crystal  space group  theory  absorption of a small sphere in water (400 to 700 nm) [μm²/μm³]  absorption of a small sphere in water (700 to 1350 nm) [μm²/μm³]
Al₄CuCa₂Ge₂  I4/mmm, no. 139  r2SCAN  8.4  5.0
Pd20Sb7  R-3  r2SCAN  21  5.7